| formula | space group | method | computed bandgap [eV] |
|---|---|---|---|
| PdNi₂ | No. 164 | DFT-PBEsol | 0.00 |